First-principles data

crystal, symmetry, theory, result
Mn₅Ga₆, "C2/m, No. 12", "r2SCAN+DMFT at 600 K with a fixed double counting, paramagnetic, with an assumed rate for phonons", ρ(T = 600 K) calculated within DMFT 192 uOhm cm; DFT+DMFT thermopower S(600 K) -1.8 uV/K
Tl2S5, P212121, DD-RSH-CAM with spin-orbit coupling, theoretical Eg^dir − Eg (DD-RSH-CAM) 0.11 eV
Tl₂TeS₃, "Pnma, No. 62", r2SCAN, magnetic moment per atom 0.00 μ_B/atom
Mg₂GeSiP₄, "I4̄, No. 82", r2SCAN, D_calc 2.65 g/cm3; energy relative to competing phases 2 meV/atom; cohesive energy of the solid 3.66 eV per atom
Ga₇BN₈, "Cm, No. 8", r2SCAN, bulk modulus 209 GPa
stannite-type Cu₂CdSiTe₄, -, r2SCAN, "r2SCAN-BTE κl ∥ a at 300 K 5.29 W m⁻¹ K⁻¹; r2SCAN lattice thermal conductivity κL in the b direction at 300 K from the phonon Boltzmann equation 5.29 W m⁻¹ K⁻¹; c-axis κ_lat at 300 K from first-principles Boltzmann transport (r²SCAN) 4.12 W m⁻¹ K⁻¹; r2SCAN BTE mean free path Λ50 at 50% thermal conductivity accumulation at 300 K 117.3 nm; Tr(κL)/3 of the isotopically pure material at 300 K (BTE, r2SCAN functional) 4.98 W m⁻¹ K⁻¹; r2SCAN BTE 4ph share of heat-carrying phonon scattering at T = 300 K 16.9 %"
HfTe₄, "P4/mcc, No. 124", r2SCAN+rVV10, volume per atom 31.3 Å3/atom
lanthanum gallium garnet (La₃Ga₅O₁₂), "Ia3̄d, No. 230", HSE06+D3, theoretical smallest valence-to-conduction band separation at the same k-point 4.92 eV; theoretical fundamental gap including spin–orbit effects 4.91 eV; D_calc 6.43 g/cm3; energy relative to competing phases 9 meV/atom